Simulation summary

diamond cubic Si in Fd-3m, Ge on Si's site next to interstitial H, charge 0, spin 1/2, about C3v symmetry, nucleus: Si with 4 Si at 2.35 to 2.36 Å, 5.75 Å from the atom with the most spin, mean of 3 alike
functional: HSE06
remark: this charge is never the stable one; probably depends on the cell's size; the isotropic part lacks core polarization
smallest-magnitude principal value of the ²⁹Si hyperfine tensor: -8.28 MHz
²⁹Si principal hyperfine coupling constant (intermediate in magnitude): -8.39 MHz
²⁹Si HF tensor principal value Aii (largest in magnitude): -9.05 MHz